Computed values

Q: What does r2SCAN+rVV10 give for Tl2AgPaTe4 (P2/m)?
A: The atomic volume is 32.5 Å^3/atom.

Task: estimate the DFT-r2SCAN result for tetragonal Al₂GaZnYb (I4mm).
Answer: volume-normalised absorption cross-section of a small spherical particle in water over 400–700 nm 9.9 μm²/μm³ and volume-normalised absorption cross-section of a small spherical particle in water over 700–1350 nm 5.9 μm²/μm³

Q: What does r2SCAN+rVV10 shifted to the HSE06 gap give for monoclinic Bi₂AcCs₃Se₆ (C2/m)?
A: The static refractive index n(0) is 2.64, the ε_∞ is 6.97, the n at 589 nm is 2.95, the long-wavelength refractive-index anisotropy is 0.159, the birefringence Δn at 589 nm is 0.253 and the energy at which direct absorption first reaches 1 per micrometre is 2.96 eV.

Q: What does DFT-r2SCAN give for Sr2InHfO6 (P21/c)?
A: The modulus of rigidity (G) is 58.7 GPa, the elastic modulus (E) is 154 GPa, the ν is 0.31, the crystal density is 6.74 g/cm3, the incompressibility K is 137 GPa and the universal anisotropy index A^U is 0.14.

Q: What does DFT-r2SCAN give for hexagonal Sn₃MnTi₅ (P6₃/mcm)?
A: The N(E_F) including spin-orbit coupling is 0.82 per eV per atom.

Task: estimate the r2SCAN+rVV10 result for orthorhombic Cs₂GeTe₄ (Pnma).
Answer: barycentre of the filled part of the Te 5s band referenced to the valence band edge E_v -10.33 eV, per-atom electron population of the occupied Te(5p) states 4.5 and barycentre of the filled part of the Te 5p band referenced to the valence band edge E_v -1.73 eV

Task: estimate the DFT-r2SCAN result for hexagonal TiZrSbP (P6₃mc).
Answer: zz component of the Zr electric-field-gradient tensor in its principal axis system -1.09 ×10²¹ V/m², zirconium electric field gradient (EFG) asymmetry parameter 0.00, absolute value of the nuclear quadrupole coupling constant of zirconium 4.62 MHz, highest Zr NQR frequency 1.39 MHz, zz component of the Ti electric-field-gradient tensor in its principal axis system -1.22 ×10²¹ V/m² and titanium electric field gradient (EFG) asymmetry parameter 0.00

Task: estimate the DFT-r2SCAN result for tetragonal InTi₄Ge₇ (I4̄m2).
Answer: C11 227 GPa, C12 90.9 GPa, C13 54.9 GPa, C33 186 GPa, C44 69.0 GPa and C66 103 GPa

Q: What does DFT-r2SCAN give for orthorhombic AlZn₆Mg₅ (Immm) (remark: elastically unstable)?
A: The C44 is 43.2 GPa, the C55 is -6.4 GPa and the C66 is 39.1 GPa.

Q: What does DFT-r2SCAN give for Ni3VSeS3 (R3m)?
A: The J_s is 0.23 T and the spin polarisation at the Fermi level is -68 %.

Q: What does DFT-r2SCAN give for orthorhombic Al₇Ag₅Ba (Imm2)?
A: The C44 is 35.1 GPa, the C55 is 46.7 GPa and the C66 is 50.3 GPa.

Q: What does DFT-r2SCAN give for LaMg9Al2 (I41/amd)?
A: The CIELAB lightness is 89, the color coordinate a* is -1, the b* (CIELAB color) is 1 and the C* (CIELAB color) is 2.